First-principles data

r²SCAN gives indium β-alumina (InAl11O17) a degree of cancellation of the positive thermal expansivity contribution by negative-γ phonon modes at T = 300 K (r2SCAN meta-GGA) of 4 % and a r2SCAN full-QHA average linear CTE at 300 K of 5.8 10⁻⁶/K.
r²SCAN gives Cs2KFeF6 (Fm-3m) a degree of cancellation of the positive thermal expansivity contribution by negative-γ phonon modes at T = 300 K (r2SCAN meta-GGA) of 0.00 %.
r²SCAN gives YNbN2 (R3m) a degree of cancellation of the positive thermal expansivity contribution by negative-γ phonon modes at T = 300 K (r2SCAN meta-GGA) of 0.00 % and a r2SCAN full-QHA average linear CTE at 300 K of 5.6 10⁻⁶/K.
r²SCAN gives BaInO3 (Pm-3m) a degree of cancellation of the positive thermal expansivity contribution by negative-γ phonon modes at T = 300 K (r2SCAN meta-GGA) of 0.00 %, a r2SCAN full-QHA average linear CTE at 300 K of 19.6 10⁻⁶/K and a Young's modulus times the square of the r2SCAN mean linear thermal expansion coefficient at 300 K of 33.7 J/(m³ K²).